Calculated properties

Stillinger-Weber (force field) gives Cd4HgSe5 (#156) (+2.4% isotropic strain within the (0001) plane) an energy relative to the unstrained cell of 10.37 meV/atom and a mean in-plane stress, positive in tension of 2.423 GPa.
PET-OMAD-S (machine-learned potential) predicts that orthorhombic molybdenum digermanide (+3.6% [100] uniaxial strain, lateral dimensions fixed) has an energy relative to the unstrained cell of 15.69 meV/atom and a uniaxial stress, positive in tension of 8.961 GPa.
MACE-MPA-0 (machine-learned potential) gives SnGe (#160) (+3% (0001) biaxial strain, out-of-plane dimension fixed) an energy relative to the unstrained cell of 15.14 meV/atom and a mean in-plane stress, positive in tension of 2.541 GPa.
GFN1-xTB (tight binding) gives Ti4CN3 (#12) (+2.4% (001) biaxial strain, out-of-plane dimension fixed) an energy relative to the unstrained cell of 19.05 meV/atom and a mean in-plane stress, positive in tension of 11.85 GPa.
MACE-MPA-0 (machine-learned potential) predicts that Sn3SiGe4 (#146) (-1% isotropic strain within the (0001) plane) has an energy relative to the unstrained cell of 1.096 meV/atom and a mean in-plane stress, positive in tension of -0.695 GPa.
PET-OMat-S (machine-learned potential) gives In5P4Sb (#160) (+2% isotropic strain within the (11-20) plane) an energy relative to the unstrained cell of 7.203 meV/atom and a mean in-plane stress, positive in tension of 1.963 GPa.
PBE gives LiNbO2 (P63/mmc) (+1% biaxial strain in the (0001) plane) an energy relative to the unstrained cell of 2.787 meV/atom and a mean in-plane stress, positive in tension of 4.968 GPa.
PBE+D3(BJ) gives corundum-type indium oxide (#167) (+1% isotropic strain within the (11-20) plane) an energy relative to the unstrained cell of 1.792 meV/atom and a mean in-plane stress, positive in tension of 2.140 GPa.